First-principles data

Compound & Symmetry & System & Functional & Remark & Formation energy [eV/atom] \\
\hline
RbKZnS & F-43m & - & SevenNet-0 (machine-learned potential) & - & -0.4 \\
Be2Si2P3As & Pm & P1 order with 50% unlike pairs & DFT-r2SCAN & - & -0.3 \\
Au7Al3 & #12 & - & MACE-MPA-0 (machine-learned potential) & - & -0.3 \\
B4N3Sb & #38 & - & PET-OMAD-S (machine-learned potential) & - & -0.2 \\
MgCoAu2B & #123 & - & PET-OMat-S (machine-learned potential) & - & 0.0 \\
Ti2InSi & #123 & - & AM05 & doubtful: it includes the strain energy of another functional's geometry & -0.4 \\
TaCu3 & Pmmn & - & BEEF-vdW & - & 0.1 \\
PbZn4S3Se2 & #107 & - & DFT-r2SCAN & - & -0.6 \\
BaSrAu2Sn & Imm2 & Imm2 order with 47% unlike pairs & N12 & doubtful: it includes the strain energy of another functional's geometry & -0.6 \\
Ta2Pd4Au3 & #12 & - & MS-B86bl & - & -0.4 \\
Sn2NbTe4 & #12 & - & DFT-r2SCAN & - & -0.2 \\
LaBi2 & #63 & - & DFT-r2SCAN & doubtful: it includes the strain energy of another functional's geometry & -0.8 \\
AgAuGa2S4 & #17 & - & DFT-r2SCAN & doubtful: it includes the strain energy of another functional's geometry & -0.5 \\
LuScSi2 & Amm2 & - & DFT-r2SCAN & - & -0.9 \\
SiZr2N & #71 & - & RPA@r²SCAN & - & -0.5 \\
Au6In2Sn & #12 & - & r²SCAN+SOC & - & -0.1 \\